Calculated properties

Compound & Functional & Remark & Result \\
\hline
GaAs/AlGaAs (43.75% Al) heterostructure on GaAs(001) & HSE06 with spin–orbit coupling & - & conduction band step from GaAs to Al0.4375Ga0.5625As 0.358 eV; valence band step from Al0.4375Ga0.5625As to GaAs 0.254 eV; theoretical bandgap of GaAs 1.304 eV; theoretical bandgap of Al0.4375Ga0.5625As 1.916 eV \\
WC (10-10) deposited on Cu3TaTe4 (110) & r2SCAN+rVV10 & this method failed a lab check: work of separation & W_sep 1.01 J/m² \\
interface between AgMg (110) and LaScO3 (001) & r2SCAN+rVV10 with HSE06 band edges & - & electron injection barrier 1.82 eV \\
F-43m BP(100) on Fm-3m BaS(100) & r2SCAN+rVV10 with HSE06 band edges & - & valence band step from BaS to BP 2.09 eV; conduction band step from BaS to BP 0.97 eV \\
Cmcm ZrSi(111) on P63/mmc BN(0001) & r2SCAN+rVV10 & this method failed a lab check: work of separation & W_sep 0.36 J/m² \\
Os(0001) on CaSnO3(001) (orthorhombic perovskite structure) & r2SCAN+rVV10 & this method failed a lab check: a work of adhesion's change between two substrates & W_sep 2.10 J/m²; adhesion work (no more than twice the surface energy of the metal) 2.10 J/m²; contact angle θ 115 degrees \\
Y0.8B0.2O1.09N0.27/GaN & r2SCAN with hybrid band edges & a learned potential made the glass; this method failed a lab check: barrier for electrons & conduction band offset (CBO, Y0.8B0.2O1.09N0.27 relative to GaN) 1.282 eV \\
Mg (0001)/1L-antimonene & r2SCAN+rVV10 & - & ideal work of separation (unrelaxed) 0.469 J/m²; interfacial separation d_int 2.794 Å; work function Φ of the contact 3.926 eV; change in vacuum level upon adsorption of the 2D material 0.232 eV \\